Formula  Space group  System  Method  Result
Ti₆CuRhPt₄  Pmmm, #47  -  DFT-HSE06  calculated energy band gap 0.0 eV
SbIn3Se6  P21/m  on the lattice of SbIn3S6  DFT-r2SCAN  electron effective mass 0.45 m0
Ba₂NiPtSe₆  P3̄m1, #164  -  DFT-r2SCAN  density of states N(E) averaged over approximately E_F ± 0.2 eV 0.300 states/eV per atom
Pb₂SnZrO₆  P4/mmm, #123  -  MACE-MPA-0 (machine-learned potential)  lowest zone-centre optic mode frequency (negative when imaginary) -124.2 cm^-1
Ti₂Au₂AlTl  P4̄m2, #115  -  DFT-r2SCAN  E_form -0.3 eV/atom
rock-salt MgTe  -  uniaxial strain ∥ [001]: +0.5%  HSE06+BSE  reflectance R at λ = 589 nm 29.98 %; refractive index at 589 nm 3.420
Ta3NbRu4  I4/mmm  -1.6% uniaxial strain along [110]  DFT-r2SCAN  calculated energy band gap 0.0 eV
LaY₅As₆  C2/m, #12  +1% (010) biaxial strain  DFT-r2SCAN  d_max from As to its first coordination shell 3.034 Å; lattice strain Δd/d_0 of the (010) planes -0.591 %